Calculated properties

Formula; Symmetry; System; Functional; Remark; Result; observed
Ce2PdRh5B2; I4/mmm, #139; -; optPBE-vdW; -; net magnetic moment μ 0.1 μB/atom; -
Fe4CoPt3; P4/mmm; -; AM05; -; net magnetic moment μ 1.8 μB/atom; -
TaMnRhPt; Pmmm, #47; parallel magnetic moments; rMS-RPBEl; doubtful; mean atomic volume 15 Å³/atom; -
cubic K2SnCl6; Fm-3m, #225; -; PET-OMat-S (machine-learned potential); -; "longitudinal sound speed in the polycrystalline material 2.741 km/s; v_t (polycrystal) 1.527 km/s; θ_D^el 163.0 K"; -
rhombohedral ErOF; -; (0001) biaxial strain, ε = -1%; PBEsol; -; "lattice constant a 3.723 Å; length of lattice vector c 18.96 Å; theoretical density 8.852 g/cm3; mean NN distance 2.279 Å; minimum first-shell coordination distance d_min of O 2.224 Å; largest O–ligand distance in the first coordination shell 2.253 Å"; "unstrained ErOF (phase not stated): density 8.65 g/cm³; unstrained ErOF (rhombohedral, R-3m): a = 3.782, c = 18.81 Å (hexagonal axes)"
Cr2PdTe6; P-31m, #162; at 8 GPa; PBEsol; -; "DOS near E_F (about ±0.2 eV) 0.410 states/eV per atom; near-E_F spin polarization 34.25 %; largest on-site spin moment 2.481 μB; E_MCA (positive: easy axis, negative: easy plane) -0.166 meV per atom; E_MCA/V (easy axis positive) -1.226 MJ/m³; orbital part of the moment on the most strongly magnetic element 0.017 μB"; -
rutile NiF2; -; -; BLYP; -; largest on-site spin moment 1.609 μB; ordered moment 2 μB (tetragonal, for Ni, 23 K)
PtAuF4; C2/m, #12; -; WC; -; DOS near E_F (about ±0.2 eV) 0.864 states/eV per atom; -
MnNi2Al4; R-3m, #166; -; SevenNet-0 (machine-learned potential); without LO-TO splitting; highest-frequency Γ mode without LO–TO splitting 282 cm⁻¹; -
In5As2P2Sb; P1, #1; P1 ordering, 44% unlike pairs; HSE06; -; ΔE relative to the P1 ordered structure (67% unlike pairs) 2.262 meV per atom; -
Co4RuAl3; P4mm, #99; -; MS1; doubtful: it includes the strain energy of another functional's geometry; E_form -0.3 eV/atom; -
In3Ga2SbAs4; Cm, #8; -; PET-OMAD-S (machine-learned potential); without LO-TO splitting; highest-frequency Γ mode without LO–TO splitting 242 cm⁻¹; -